Computed values

Compound & Symmetry & System & Method & Remark & Result \\
\hline
a-Al$_2$O$_3$ with a surface OH coverage of 7.2 per nm² & - & reaction Ru(cymene)(chd) → Ru(cymene)* + chd (Ru(cymene)(chd) = (1,3-cyclohexadiene)(p-cymene)ruthenium), A = 1.11 nm², P = 10 Pa & transition-state theory on ωB97M-V//r2SCAN+rVV10 & r2SCAN+rVV10 missed its lab check on sticking probabilities; a lower path may exist; crowded by its periodic images; includes a surface proton's move; one patch of a glass that a learned potential made; the products lie above the transition state; the saddle may be that of another motion; the slab has a lower form; with estimated vibrations & decadic logarithm of the rate coefficient in s⁻¹ for reaction out of the adsorbed state at 250 °C -3.8 \\
Ge & Fd$\bar{3}$m & perfect 60° dislocation, Burgers vector 1/2⟨110⟩, line along ⟨110⟩, glide plane (111), core structure: shuffle set, reconstructed, split or spread over 6 Å, dipole array with cores 18 Å apart & DFT-r2SCAN & this method missed its lab check; the cell has little or no gap, so it may not be converged; a split core, whose energy depends on the cell; depends a little on where the elastic correction puts the line; the structures' cores lie at unlike spacings & relative core energy ΔE$_{core}$ (vs the r2SCAN ground-state core) 0.047 eV/Å \\